Computed values

With HSE06, we obtain for a Ti–Sc defect pair (Ti$_{\mathrm{Hf}}$–Sc$_{\mathrm{Hf}}$) in monoclinic hafnium oxide (remark: the host may rearrange around Sc_Hf(+1)) a binding energy (energy released on pairing) for Fermi level at the host's own trapped hole's level of 0.03 eV.